DFT results

Crystal  System  Functional  Remark  Shortest bond from adsorbate C to surface Rh [Å]  C-O bond length within the adsorbate [Å]
CO(ads) on O-precovered Rh(111) with an O areal density of 7.9 × 10^14 cm⁻²  simulation cell of 1.01 nm² in the surface plane  rev-vdW-DF2  the layer rearranges into a higher form than its reference, and a lower one may exist; the search may have missed a lower arrangement of the layer  1.85  1.15